DFT results

Q: What does r2SCAN+rVV10 give for alpha-aluminum(III) oxide (R3̄c, no. 167)?
A: The bulk modulus is 259 GPa.
Experimentally, it has a bulk modulus of 253 GPa (trigonal).

Task: estimate the DFT (r2SCAN) result for SmTh3Sn12 (P4/mmm).
Answer: bulk modulus 71 GPa

Task: estimate the hybrid DFT (HSE06) result for Ag₂CdGeTe₄ (Pc, no. 7).
Answer: volume 32 Å³/atom

Task: estimate the DFT (r2SCAN) result for YAG (yttrium aluminium garnet) (Ia3̄d, no. 230).
Answer: lattice thermal conductivity along a at 300 K by the Boltzmann equation in r2SCAN 9.56 W/(m K), lattice thermal conductivity along b at 300 K by the Boltzmann equation in r2SCAN 9.56 W/(m K), lattice thermal conductivity along c at 300 K by the Boltzmann equation in r2SCAN 9.56 W/(m K), free path beyond which half of the heat is carried at 300 K by the Boltzmann equation in r2SCAN 173.7 nm, mean lattice thermal conductivity with one isotope of each element at 300 K by the Boltzmann equation in r2SCAN 9.62 W/(m K) and share of the heat-carrying phonons' scattering that is by four-phonon collisions at 300 K by the Boltzmann equation in r2SCAN 2.7 %
When Y3Al5O12 (Ia-3d) is measured, the thermal conductivity is 11 W/(m K) (garnet, approximate value) and the thermal conductivity is 0.107 W/(cm K) (garnet, single crystal, 293 K).

Task: estimate the r2SCAN+DMFT at 600 K with a fixed double counting, paramagnetic, from the conductivity under 0.5 eV result for Zr₃Fe₄Ge₄ (Immm, no. 71).
Answer: plasma energy of the conductivity under 0.5 eV by DMFT 3.35 eV

Q: What does hybrid DFT (HSE06) give for Hg₂Ge₂AsP₃ (C2, no. 5)?
A: The theoretical least direct gap is 0.50 eV, the theoretical band gap with spin-orbit coupling is 0.48 eV, the density is 6.43 g/cm³ and the energy above competing phases is 7 meV/atom.

Task: estimate the hybrid DFT (HSE06) result for BeGeAs2 (I-42d).
Answer: volume 20 Å³/atom

Task: estimate the r2SCANh result for Mg₂Ti₃O₈ (P6₃mc, no. 186).
Answer: theoretical least direct gap 4.22 eV, density 3.78 g/cm³ and energy above competing phases 50 meV/atom